DFT results

[HSE06 on r²SCAN geometries] amorphous InGaZnO4, O atom (neighbours Zn at 1.96 Å (which has 4 O), Ga at 2.07 Å (5 O), In at 2.28 Å (6 O), In at 2.31 Å (5 O); 2.84 Å from the defect) at an O vacancy holding two H (charge +1; as one H on metal and a hydroxyl; the missing O was bonded to 1 In and 2 Ga; nearest metals Ga at 2.0 Å, Ga at 2.2 Å, In at 2.3 Å, Zn at 2.9 Å and Zn at 3.0 Å) (remark: not checked against measurements; a learned potential made the glass; it may ionize in a larger cell; this form is never the stable one in HSE06): isotropic ¹⁷O hyperfine coupling = -73.1 MHz, principal ¹⁷O hyperfine value (smallest in size) = -64.8 MHz, principal ¹⁷O hyperfine value (middle in size) = -64.9 MHz, principal ¹⁷O hyperfine value (largest in size) = -89.7 MHz